Computed values

## orthorhombic CsTbZnSe$_{3}$ (Cmcm)
r2SCAN+rVV10 and r2SCAN results
Froehlich coupling parameter of the electron polaron: 2.14
binding energy of the electron polaron: 47 meV
polaron effective mass m*$_{p}$ (electron): 0.96 m_0
Frohlich coupling strength for holes: 2.30
hole polaron binding energy: 50 meV
polaron mass for holes: 1.1 m_0

## rhombohedral Ba$_{3}$Lu$_{4}$O$_{9}$ (R3), free holes
r2SCAN + spin-orbit coupling results
remark: The holes are so heavy that they may hop rather than move in bands, which the calculation assumes
S at carrier concentration 1e+18 cm⁻³ and T = 600 K: 799 μV/K
S at carrier concentration 1e+19 cm⁻³ and T = 600 K: 600 μV/K
S at carrier concentration 1e+20 cm⁻³ and T = 600 K: 402 μV/K
S at carrier concentration 1e+21 cm⁻³ and T = 600 K: 207 μV/K